Calculated properties

* trigonal NbTaS2Te2 [P3m1, #156]: LDA+SOC theoretical band gap 0.00 eV
* hexagonal TaGe [P6_3/mmc, #194]: PBE density of states within about 0.2 eV of the Fermi level 0.899 states/eV per atom, mean Fermi velocity 3.767 10⁵ m/s
* trigonal PtSnHfSe6 [P3m1, #156], ε_[1-100] = +2%, uniaxial: PBE theoretical band gap 0.00 eV
* orthorhombic Co2Fe5 [Fmmm, #69], (001) biaxial strain, ε = +0.8%: MACE-MPA-0 (machine-learned potential) volume 11.8 Å³ per atom
* SnSeO4 [Pnma]: PBEsol electron effective mass 0.93 electron masses
* SnSSe, 2D slab, -1.6% equibiaxial in-plane strain: PET-MAD-S 1.6 (machine-learned potential) energy relative to the unstrained cell 6.193 meV/atom, mean in-plane stress, positive in tension -1.573 N/m
* tetragonal Ru6NbAl [P4/mmm, #123], (001) biaxial strain, ε = +3.6%: vdW-DF2 density of states within about 0.2 eV of the Fermi level 1.399 states/eV per atom
* orthorhombic Co7W [Pmm2, #25], in the FeCo7 lattice: PBE mean distance to the nearest neighbour 2.435 Å, mean distance from the W site to its 12 nearest neighbours 2.535 Å